DFT results

We ran PET-OMat-S (machine-learned potential) on an Al$_{3}$PAs$_{2}$(11$\bar{2}$0) slab [P3m1] (7.9 Å thick film) and found that its surface energy per unit area is 0.7 J/m².

We ran LAK on an Al$_{4}$GeO$_{8}$(0 0 1) slab [C2/m] (7.6 Å thick film) and found that its ionization energy is 6.9 eV.

When MgCl$_{2}$ [P4$_{2}$/mnm] (with -1% equibiaxial strain applied parallel to (001)) is calculated with DFT-PBE, the calculated largest energy gap near the Fermi level is 4.538 eV and the calculated E$_{LUMO}$ − E$_{HOMO}$ is 4.538 eV. When unstrained MgCl2 (R-3m) is measured, the band gap is 9.2 eV.

We ran HSE06@PBE on an orthorhombic ZnGeN$_{2}$(1 0 0) slab [Pna2$_{1}$] (5.4 Å thick film) and found that its ionization energy is 6.6 eV.

When In$_{6}$Se$_{3}$Te$_{2}$S [Cm] is calculated with PBE+D3 (remark: doubtful: it includes the strain energy of another functional's geometry), the ΔE$_{f}$ is -0.5 eV atom⁻¹.

We ran HSE06@PBE on the (110) surface of Cs2SiF6 [Fm-3m] (12.5 Å film) and found that its calculated minimum vertical band gap is 8.590 eV.

We ran PBE+D3 on a zinc-blende SnC(1 1 0) slab (7.1 Å slab, dangling bonds saturated with H) and found that its calculated minimum vertical band gap is 2.192 eV.

When As substituting for Si in NiSi2 [Fm-3m] (1 in 16) is calculated with DFT (LDA) (remark: doubtful: it includes the strain energy of another functional's geometry), the substitutional energy is 0.9 eV.

We ran DFT-r2SCAN on a PtPdSi$_{2}$(0 1 0) slab [Pmc2$_{1}$] (12.0 Å thick film) and found that its work function is 4.8 eV.

We ran DFT-PBEsol on an ordered Sn$_{0.25}$Si$_{0.75}$(0 1 0) slab [Fmm2] (9.6 Å slab, dangling bonds saturated with H) and found that its surface formation energy with respect to the bulk and H$_{2}$ molecules is 0.307 J/m².

We ran HSEsol on a 2D slab of CdCl$_{2}$ (with +0.8% equibiaxial strain applied in the sheet plane) and found that its calculated largest energy gap near the Fermi level is 5.377 eV and its calculated E$_{LUMO}$ − E$_{HOMO}$ is 5.377 eV.

When a neutral Sn vacancy in SnSi3Ge4 [P-43m] (32-atom cell, from the pure elements) is calculated with MS2 (remark: doubtful: it includes the strain energy of another functional's geometry), the formation enthalpy is 3.0 eV.